Calculated properties

| Formula | Symmetry | Case | Method | Result | observed |
|---|---|---|---|---|---|
| Ag<sub>2</sub>SiS<sub>3</sub> | Cc | - | r²SCAN | cell parameter a 6.604 Å; b-axis length 12.34 Å; c-axis lattice parameter 6.427 Å; mass density 4.442 g/cm³; average nearest-neighbour interatomic distance 2.245 Å; cell angle beta (conventional cell) 104.0 deg | Ag2SiS3 (monoclinic, P21/c): density 4.3988 g/cm³ (calculated from X-ray cell) |
| KGe<sub>2</sub>H<sub>3</sub>O<sub>5</sub> | P1 | - | r²SCAN | E<sub>form</sub> -1.25 eV atom⁻¹ | - |
| LiNbO3-type SnZnO<sub>3</sub> | - | +3% [1-100] uniaxial strain | r²SCAN | wavenumber of the lowest-lying optical phonon at the Brillouin zone centre (negative if imaginary) 106.9 cm⁻¹; mean clamped-ion dielectric constant 4.389; mean long-wavelength refractive index 2.095 | - |
| GaCdCuS<sub>3</sub> | Cm | -3% (001) biaxial strain | PET-OMAD-S (machine-learned potential) | average volume per atom 19.7 Å^3/atom | - |
| AlInCu<sub>2</sub>SeS<sub>3</sub> | P1 | - | PBEsol | bulk elastic modulus 79 GPa | - |
| K2NaTiOF5 | I4mm | - | r²SCAN | cell parameter a 5.855 Å; c-axis lattice parameter 8.356 Å; mass density 3.015 g/cm³; average nearest-neighbour interatomic distance 2.117 Å; mean K–neighbor distance (12 nearest neighbors) 2.942 Å | - |
| TlAgI<sub>2</sub> | I4/mcm | at 1 GPa | HSE06 | relative volume change -5.006 % | - |
| Cs<sub>2</sub>Ca<sub>2</sub>SbBi | P4mm | - | PBEsol | elastic stiffness c33 27.13 GPa; elastic stiffness c44 5.60 GPa; Poisson's ratio from the Hill-averaged bulk and shear moduli 0.282; polycrystalline P-wave velocity 2.600 km s⁻¹; shear sound speed (polycrystalline) 1.433 km s⁻¹; elastic Debye temperature θ<sub>D</sub> 136.0 K | - |